cristobalite-like germanium diselenide (I$\bar{4}$2d, #122), C interstitial defect by HSE06 hybrid DFT (remark: a lower state may be missing; a further charge may be stable; this method missed its lab check) -> highest stable charge 2 e
unsupported (100) nanosheet comprising 6 cationic layers of orthorhombic Pca21-Hf$_{0.5}$Zr$_{0.5}$O$_2$, polar c axis, layer-by-layer Hf/Zr ordering, 2 adsorbed HF per face per 26 Å² surface unit cell by r2SCAN+rVV10 (remark: not checked against measurements; sensitive to the arrangement of H) -> vacuum level at the polarization's positive face minus that at its negative face -0.18 eV, change in ionisation energy from the bare film (from the bulk band edge, mean of both faces) -0.29 eV